Calculated properties

1. CoNi2Cu3Sn2 (Pm, #6): LDA DOS near E_F (about ±0.2 eV) 0.589 states/eV per atom
2. Na2InSn (P63/mmc, #194): PBE DOS near E_F (about ±0.2 eV) 0.510 states/eV per atom
3. SbNbSe4 (P-6m2, #187): r²SCAN+rVV10 DOS near E_F (about ±0.2 eV) 0.780 states/eV per atom
4. HfSnSe2Te2, sheet: PBEsol DOS near E_F (about ±0.2 eV) 0.262 states/eV per atom
5. TaWC (P3m1, #156): RPBE DOS near E_F (about ±0.2 eV) 0.340 states/eV per atom, mean Fermi speed 6.499 10⁵ m/s
6. Ti3NiSi4 (Pm): LDA DOS near E_F (about ±0.2 eV) 0.486 states/eV per atom
7. MnFe3 (P4/mmm): PBEsol DOS near E_F (about ±0.2 eV) 1.025 states/eV per atom, mean Fermi speed 2.508 10⁵ m/s, spin polarization near the Fermi level 42.31 %, max. atomic spin moment m_s 2.294 μB
8. HfTiSe4 (Cmmm), at 6 GPa: LDA DOS near E_F (about ±0.2 eV) 0.170 states/eV per atom